DFT results

rMS-RPBEl predicts that AuGa (Pnma) (remark: doubtful) has a near-Fermi-level density of states (DOS, window half-width ≈ 0.2 eV) of 0.219 states/eV per atom.
HSE06 predicts that Zn₈AgAu (P2/m) has a near-Fermi-level density of states (DOS, window half-width ≈ 0.2 eV) of 0.233 states/eV per atom.
PBEsol+SOC gives Ru₂Pt (P-6m2) a near-Fermi-level density of states (DOS, window half-width ≈ 0.2 eV) of 1.035 states/eV per atom.
AM05 predicts that MnP-type NiGe (+1.6% (010) biaxial strain) has a near-Fermi-level density of states (DOS, window half-width ≈ 0.2 eV) of 0.312 states/eV per atom, an energy difference ΔE with respect to the unstrained lattice of 1.922 meV/atom and an average in-plane normal stress (+ tensile, − compressive) of 1.620 GPa.